| crystal | symmetry | system | method | result |
|---|---|---|---|---|
| orthorhombic Cu₃Zn₂ | No. 43 | - | r2SCAN meta-GGA | elastic constant (C44) 64.0 GPa; elastic constant (C55) 44.1 GPa; elastic constant (C66) 20.9 GPa |
| Ca2IrInC | P4/mmm | - | r2SCAN meta-GGA | width of hyperbolic range 0.00 eV; mean interband ε2 from 800 to 2500 nm 29 |
| Rb4Na2BiSb | P-6m2 | - | r2SCAN+rVV10 | calculated least direct gap with spin-orbit coupling 0.08 eV |
| trigonal CaCdCoF₆ | No. 163 | - | r2SCAN+U | mean electron mass 0.56 m_e |
| cubic EuRhF₆ | No. 225 | - | HSE06 hybrid DFT | calculated band gap 2.27 eV |
| tetragonal RuRh₂Au | No. 123 | - | r2SCAN meta-GGA | unscreened plasma energy of free electrons 6.60 eV; least unscreened plasma energy over polarisations 5.73 eV; plasmonic quality −ε1/ε2 at 633 nm 0.88; sunlight absorbed by an opaque piece 21 %; daylight through a 10 nm film 11 %; width of hyperbolic range 0.00 eV |
| cubic TiTaMn₄ | No. 216 | - | r2SCAN meta-GGA | quadrupole coupling size (Ta) 79.8 MHz; highest NQR line (Ta) 17.1 MHz; field gradient Vzz (Mn) -1.78 ×10²¹ V/m²; field gradient's asymmetry (Mn) 0.06; quadrupole coupling size (Mn) 14.2 MHz; highest NQR line (Mn) 4.27 MHz |
| cubic Ba₂FeRuO₆ | No. 225 | Ru-99 Moessbauer spectrometry | r2SCAN meta-GGA | isomer shift against Ru metal (Ru) -0.02 mm/s; quadrupole coupling (Ru) -0.02 mm/s; field gradient Vzz (Ru) -0.21 ×10²¹ V/m²; field gradient's asymmetry (Ru) 0.00 |